DFT results

When N on Si's site near the interface of pseudomorphic Si0.75Ge0.25 on Si(001) (3.1 Å deep in Si0.75Ge0.25, measured from interface 1, 4-fold coordinated by Si) is calculated with TASK (remark: one site in one model; the same calculation in HSE06 missed its lab check), the ε(0/-1) − E_VBM, Si0.75Ge0.25 is 0.51 eV.
We ran TASK on a Ge vacancy near the SiO2/Si0.75Ge0.25(110) interface (Si0.75Ge0.25 strained to Si) (4.8 Å from interface 1 on the Si0.75Ge0.25 side, at a site with 1 Ge and 3 Si nearest neighbours) (remark: one site in one model; one charge is only metastable; a nearby site is lower; a lower state of another sort isn't counted; the same calculation in HSE06 missed its lab check) and found that its ε(+1/0) − E_VBM, Si0.75Ge0.25 is -0.44 eV.
When a Ge vacancy near the interface of HfO2/SiO2 on Si0.75Ge0.25(001) strained in-plane to Si (interface 4, lower (001) surface of Si0.75Ge0.25 adjoining SiO2: site 3.1 Å within Si0.75Ge0.25, bonded to 2 Ge + 2 Si) is calculated with HSE06 (remark: one site in one model; not converged with the cell's size; this method missed its lab check), the ε(-1/-2) − E_VBM, Si0.75Ge0.25 is 0.66 eV, the (-1/-2) charge transition level below the CBM of Si0.75Ge0.25 is 0.25 eV, the (-1/-2) charge transition level above the VBM of amorphous HfO2 is 4.16 eV, the E_C − E_t (-1/-2, a-HfO2) is 1.40 eV, the (-1/-2) charge transition level above the VBM of amorphous SiO2 is 4.72 eV and the E_C − E_t (-1/-2, a-SiO2) is 2.75 eV.